Computed values

O vacancy in amorphous In–Ga–Zn–O with a cation ratio In:Ga:Zn of 2:1:1, independent structural model 1 with 171 atoms | HSE (remark: a learned potential made the glass; not checked against measurements; the RPA puts such levels lower in energy; corrected for the glass's own relaxation) | defect level +2/0 below EC (positive = below the CBM), with each charge state at its minimum-energy site: -0.20 eV
F on O's site in amorphous In-Zn oxide (In:Zn = 2:1), at an O site originally bonded to Zn at 1.90 Å, In at 2.05 Å, In at 2.08 Å | HSE06 (relaxed in HSE06) (remark: a learned potential made the glass; not checked against measurements; one site in one model; the ion has left its site, so it's more like an interstitial near a neutral vacancy; includes a lasting rearrangement of the glass) | transition level ε(−/+) measured down from the CBM: -0.85 eV